Calculated properties

With ωB97M-V//ωB97X-D3(BJ), we obtain for the gas-phase dissociative ionization e⁻ + V(vinyl)4 → V(vinyl)3 + C2H3⁺ + 2 e⁻ (remark: not checked against measurements; far from the other functionals) a thermochemical threshold E_th(0 K) of 10.53 eV. Calculations on the gas-phase ion-pair formation e⁻ + Si(CH2tBu)Cl3 → Si(CH2tBu)Cl2⁺ + Cl⁻ + e⁻ with CCSD(T)//ωB97X-D3(BJ) (remark: not checked against measurements) yield a thermochemical threshold E_th(0 K) of 8.11 eV. Calculations on the EI fragmentation Sb(NCO)3 + e⁻ → [NCO]⁺ + Sb(NCO)2 + 2e⁻ (gas phase) with B2GP-PLYP-D3(BJ)//ωB97X-D3(BJ) (remark: not checked against measurements) yield a thermochemical threshold E_th(0 K) of 15.21 eV. Calculations on the gas-phase dissociative electron attachment e⁻ + BCl3(thf) → BCl2(thf)⁻ (rearranged) + Cl (thf: tetrahydrofuran) with CCSD(T)//ωB97X-D3(BJ) (remark: not checked against measurements) yield a thermochemical threshold E_th(0 K) of 3.63 eV. Calculations on the gas-phase dissociative ionization e⁻ + Te(NMe2) → Te + NMe2⁺ (rearranged) + 2 e⁻ with B2GP-PLYP-D3(BJ)//ωB97X-D3(BJ) (remark: not checked against measurements) yield a thermochemical threshold E_th(0 K) of 7.64 eV. Calculations on the gas-phase dissociative ionization e⁻ + Co(CO)(NO)(NMe3) → Co(CO)(NMe3)⁺ + NO + 2 e⁻ with PBE0-D3(BJ)//ωB97X-D3(BJ) (remark: not checked against measurements; the double hybrid and the other functionals disagree) yield a thermochemical threshold E_th(0 K) of 7.42 eV. With r2SCAN-D4//ωB97X-D3(BJ), we obtain for the gas-phase dissociative electron attachment e⁻ + Cu(acac)(C2Me2) → Cu(acac)⁻ + MeC≡CMe (C2Me2: 2-butyne, acac: acetylacetonato) (remark: not checked against measurements) a thermochemical threshold E_th(0 K) of 1.52 eV. With CCSD(T)//ωB97X-D3(BJ), we obtain for the gas-phase dissociative ionization e⁻ + SiCl4(NHMe2) → SiCl4 + HNMe2⁺ + 2 e⁻ (remark: not checked against measurements) a thermochemical threshold E_th(0 K) of 8.49 eV. With B2GP-PLYP-D3(BJ)//ωB97X-D3(BJ), we obtain for the gas-phase dissociative electron attachment e⁻ + TiH(iPr)3 → TiH(iPr)2⁻ (rearranged) + iPr (remark: not checked against measurements) a thermochemical threshold E_th(0 K) of 1.99 eV. With r2SCAN-D4//ωB97X-D3(BJ), we obtain for the gas-phase DEA pathway of MgH(NiPr2) with MgH⁻ as the ionic fragment and NiPr2 as the neutral fragment (remark: not checked against measurements) a thermochemical threshold E_th(0 K) of 2.12 eV. Calculations on the gas-phase dissociative ionization e⁻ + ScCl2(OSiMe3) → ScCl(OSiMe3) + Cl⁺ + 2 e⁻ with r2SCAN-D4//ωB97X-D3(BJ) (remark: not checked against measurements) yield a thermochemical threshold E_th(0 K) of 18.33 eV. Calculations on the gas-phase ion-pair formation e⁻ + GaMe2(iPr-amd) → GaMe2⁺ + iPr-amd⁻ + e⁻ (iPr-amd: N,N'-diisopropylacetamidinato) with ωB97M-V//ωB97X-D3(BJ) (remark: not checked against measurements) yield a thermochemical threshold E_th(0 K) of 8.27 eV.